Simulation summary

monoclinic Sr2SnO2S2 in #12
functional: WC
remark: doubtful: it includes the strain energy of another functional's geometry
formation energy from the elements: -2.0 eV atom⁻¹

CaF2-type NiSi2, (001) biaxial strain, ε = +1.5%
functional: rSCAN
electronic density of states near the Fermi level (within about 0.2 eV): 0.272 states/eV per atom
Fermi-surface average of vF: 7.211 10⁵ m/s

SrVF6 in Fm-3m
functional: r2SCAN
remark: without LO-TO splitting
ω_max(Γ): 658 1/cm

triclinic AgSb2F12 in #2, (001) biaxial strain, ε = -1.6%
functional: HSE06+D3(BJ)
calculated band gap: 0.0 eV

cubic PdTe in #216
functional: LDA
electronic density of states near the Fermi level (within about 0.2 eV): 0.760 states/eV per atom
Fermi-surface average of vF: 7.781 10⁵ m/s
ΔE (vs. P63/mmc phase): 263.9 meV atom⁻¹

triclinic Mg2CoAs2O8 in #2
functional: r2SCAN
remark: doubtful: it includes the strain energy of another functional's geometry
formation energy from the elements: -1.9 eV atom⁻¹

paramontroseite VO2 in Pnma
functional: HSE06
remark: doubtful
calculated band gap: 0.8 eV
experimental value: VO2 (phase not stated): band gap 0.67 eV (semiconducting state, below transition)

monoclinic MnS6F2 in #12, (010) biaxial strain, ε = -3.6%
functional: LDA
net spin moment: 0.6 μB per atom

tetragonal ordered Mg0.5Zn0.5O in #122, (001) biaxial strain, ε = +1.5%
functional: DD-RSH-CAM
calculated band gap: 5.3 eV
experimental value: Mg0.5Zn0.5O (alloy): band gap 4.5 eV (film, metastable solid solution)

tetragonal MgIr2Ga2 in #127, pressurized to 6 GPa
functional: r2SCAN
volume strain εV: -3.016 %

rhombohedral CrFe3 in #166
functional: MEAM (force field)
lowest Γ-point phonon frequency excluding acoustic modes (imaginary reported as negative): 119.3 1/cm

PtCu3 in P4/nmm
functional: PET-MAD-S 1.6 (machine-learned potential)
volume per atom: 13 A^3/atom